* Nb4FeP (niobium iron phosphide) (I422), (1 1 0) face: r2SCAN meta-GGA surface energy 2.6 J/m²
* Ba2PbO3 (barium lead oxide) (P-1), (1 0 1) face: r2SCAN meta-GGA surface energy 0.3 J/m²
* Sr8Al7 (P213), (111) surface: r2SCAN meta-GGA surface energy 0.7 J/m²
* CaNi2F6 (calcium nickel fluoride) (P-31m), (11-22) face: r2SCAN meta-GGA surface energy 0.8 J/m²
* ZnCu2SiTe2S2 (C2), (1 0 1) face: r2SCAN meta-GGA surface energy 0.4 J/m²
* Nb2W3Mo2 (R-3m), (21-37) surface: r2SCAN meta-GGA surface energy 3.3 J/m²
* strontianite (strontium carbonate), (2 1 0) face: r2SCAN meta-GGA surface energy 0.6 J/m²
* spinel SnInCuS4 (Imma), (1 1 0) face: r2SCAN meta-GGA (remark: may be polar) surface energy 0.5 J/m²
* half-Heusler MgAuSn (F-43m), (211) surface: r2SCAN+rVV10 surface energy 1.1 J/m²
* Zr4Cd2N (Fd-3m), (110) surface: r2SCAN+rVV10 surface energy 1.8 J/m²
* N-phase sodium niobate, (01-12) face: r2SCAN+rVV10 surface energy 1.1 J/m²
* Bi3Li3Si2O10 (Pc), (1 0 -2) face: r2SCAN meta-GGA surface energy 0.7 J/m²